{"formula": "a-SiCN:H (39 at.% H, Si₃₆N₂₂C₂₈H₅₄)", "case": "reaction Si-CH3 + HF → Si-F + CH4 of one molecule with one Si-CH3 bond, transition-state structure for one Si–C bond (initially 1.86 Å) chosen for its low-lying TS, where the attacked Si has 2 N and 2 C neighbors and the leaving C has 3 H and 1 Si, at 110°, 111° and 112° to the bond", "xc": "r2SCAN+rVV10", "remark": "the glass is a bond-switching model", "Bader charge of the attacked Si [e]": 2.98, "Bader charge of the leaving C [e]": -0.68, "Bader charge of the molecule's F [e]": -0.80, "Bader charge of the transferred H [e]": 0.38}
{"formula": "SiO₂ (amorphous, low density)", "case": "reaction Si-O + H2O → Si-OH + H-O of one molecule with one Si-O bond, at one 1.63 Å bond picked for a low transition state and for a low product, with the attacked Si bonded to 4 O, and the leaving O to 2 Si at an angle of 160° to the bond, at the transition state", "xc": "r2SCAN+rVV10", "remark": "the glass is a bond-switching model", "Bader charge of the attacked Si [e]": 3.25, "Bader charge of the leaving O [e]": -1.54, "Bader charge of the molecule's O [e]": -1.39, "Bader charge of the transferred H [e]": 0.65}
{"formula": "hydrogenated amorphous silicon-carbon alloy (a-SiC:H) with 42 at.% H (model composition Si₄₀C₄₄H₆₀)", "case": "reaction Si-CH3 + H2 → Si-H + CH4 of one molecule with one Si-CH3 bond, at one 1.86 Å bond picked as typical, with the attacked Si bonded to 4 C, and the leaving C to 3 H and 1 Si at angles of 107°, 113° and 114° to the bond, with the molecule beside it, before it reacts", "xc": "r2SCAN+rVV10", "remark": "the glass is a bond-switching model", "Bader charge of the attacked Si [e]": 2.75, "Bader charge of the leaving C [e]": -0.72, "Bader charge of the molecule's attacking H [e]": 0.00, "Bader charge of the transferred H [e]": -0.01}
{"formula": "organosilica glass (SiCOH) with Si:CH3 = 3:2 (model composition Si₂₇C₁₈O₄₅H₅₄)", "case": "reaction Si-O + H2S → Si-SH + H-O of one molecule with one Si-O bond, at one typical 1.62 Å bond of the attacked SiO4 unit, leaving O shared by 2 Si with a bond angle of 139°, product-state values", "xc": "r2SCAN+rVV10", "remark": "the glass is a bond-switching model", "Bader charge of the attacked Si [e]": 3.13, "Bader charge of the leaving O [e]": -1.46, "Bader charge of the molecule's S [e]": -0.71, "Bader charge of the transferred H [e]": 0.64}
{"formula": "amorphous SiOCN with 11% H (modelled as Si40O40N18C10H14)", "case": "reaction Si-N + H2 → Si-H + H-N of one molecule with one Si-N bond, at one 1.73 Å bond picked for a low transition state, with the attacked Si bonded to 2 O, 1 N and 1 C, and the leaving N to 3 Si at angles of 107° and 135° to the bond, at the transition state", "xc": "r2SCAN+rVV10", "remark": "the glass is a bond-switching model; the highest of 2 saddles; the attacked bond doesn't fully break", "Bader charge of the attacked Si [e]": 3.02, "Bader charge of the leaving N [e]": -2.05, "Bader charge of the molecule's attacking H [e]": -0.65, "Bader charge of the transferred H [e]": 0.48}
{"formula": "a-SiCN:H (21 at.% H, Si₄₆N₃₂C₂₆H₂₈)", "case": "reaction Si-C + H2O → Si-OH + H-C of one molecule with one Si-C bond, for a single bond of 1.9 Å chosen as representative, the attacked Si having 2 N and 2 C nearest neighbours and the leaving C having 2 H and 2 Si at 107°, 110° and 112° to the bond, before the molecule is introduced", "xc": "r2SCAN+rVV10", "remark": "the glass is a bond-switching model", "Bader charge of the attacked Si [e]": 2.89, "Bader charge of the leaving C [e]": -1.38}
{"formula": "a-Si:H supercell of composition H₁₂Si₁₀₈ (hydrogen atomic fraction 10%)", "case": "reaction Si-H + H2 → Si-H + H2 of one molecule with one Si-H bond, at one 1.5 Å bond picked for a low product, with the attacked Si bonded to 1 H and 3 Si, and the leaving H to 1 Si, at the transition state", "xc": "r2SCAN+rVV10", "remark": "a learned potential made the glass; other bonds change too", "Bader charge of the attacked Si [e]": 0.77, "Bader charge of the leaving H [e]": -0.48, "Bader charge of the molecule's attacking H [e]": -0.32, "Bader charge of the transferred H [e]": 0.06}
{"formula": "amorphous SiO2 with one OH group to six Si (modelled as Si36O75H6)", "case": "reaction Si-OH + NH3 → Si-NH2 + H2O of one molecule with one Si-OH bond, at one 1.61 Å bond picked for a low transition state, with the attacked Si bonded to 4 O, and the leaving O to 1 H and 1 Si at an angle of 125° to the bond, before the molecule comes", "xc": "r2SCAN+rVV10", "remark": "the glass is a bond-switching model", "Bader charge of the attacked Si [e]": 3.26, "Bader charge of the leaving O [e]": -1.48}
{"formula": "FSG dielectric (SiOF) with [F] = 7 at.% (Si₃₆F₈O₆₈)", "case": "reaction Si-F + H2O → Si-OH + HF of one molecule with one Si-F bond, at one 1.58 Å bond picked as typical, with the attacked Si bonded to F at 1.58, O at 1.60, O at 1.62 and O at 1.62 Å, and the leaving F to 1 Si, in the product", "xc": "r2SCAN+rVV10", "remark": "the glass is a bond-switching model", "Bader charge of the attacked Si [e]": 3.27, "Bader charge of the molecule's O [e]": -1.46}
{"formula": "Si₂₂C₂₂O₃₃H₆₆ model of organosilicate glass (SiCOH) with a methyl-to-silicon ratio of 1", "case": "reaction Si-O + H2 → Si-H + H-O of one molecule with one Si-O bond, at one 1.63 Å bond picked for a low product, with the attacked Si bonded to 3 O and 1 C, and the leaving O to 2 Si at an angle of 135° to the bond, with the molecule beside it, before it reacts", "xc": "r2SCAN+rVV10", "remark": "the glass is a bond-switching model", "Bader charge of the attacked Si [e]": 3.15, "Bader charge of the leaving O [e]": -1.64, "Bader charge of the molecule's attacking H [e]": -0.01, "Bader charge of the transferred H [e]": 0.01}
{"formula": "hybrid organosilica glass (SiCOH) with CH₂ substituted for one in four bridging oxygens (simulation cell Si₃₂C₁₆O₄₈H₃₂)", "case": "reaction Si-O + H2 → Si-H + H-O of one molecule with one Si-O bond, single typical site, bond length 1.63 Å, target Si coordination: 4 O, leaving O coordination: 2 Si, bond angle at O: 144°, molecule alongside but not yet reacted", "xc": "r2SCAN+rVV10", "remark": "the glass is a bond-switching model", "Bader charge of the attacked Si [e]": 3.28, "Bader charge of the leaving O [e]": -1.64, "Bader charge of the molecule's attacking H [e]": -0.02, "Bader charge of the transferred H [e]": 0.02}
{"formula": "amorphous Si₄₂C₁₀O₆₄ cell representing H-free SiOC with 9 at.% C", "case": "reaction Si-C + NH3 → Si-NH2 + H-C of one molecule with one Si-C bond, at one 1.89 Å bond picked as typical, with the attacked Si bonded to 3 O and 1 C, and the leaving C to 4 Si at angles of 107°, 114° and 117° to the bond, in the product", "xc": "r2SCAN+rVV10", "remark": "the glass is a bond-switching model", "Bader charge of the attacked Si [e]": 3.20, "Bader charge of the leaving C [e]": -2.15, "Bader charge of the molecule's N [e]": -1.66, "Bader charge of the transferred H [e]": 0.04}
{"formula": "amorphous silicon nitride with excess silicon and 13 at.% incorporated H (SiN:H, simulated as Si₅₂N₅₆H₁₆)", "case": "reaction Si-N + H2 → Si-H + H-N of one molecule with one Si-N bond, in the pristine host without the molecule, for one 1.75 Å bond chosen as representative, with 4 N around the target Si and 3 Si around the leaving N, at 125° and 127° to the bond", "xc": "r2SCAN+rVV10", "remark": "the glass is a bond-switching model", "Bader charge of the attacked Si [e]": 3.10, "Bader charge of the leaving N [e]": -2.33}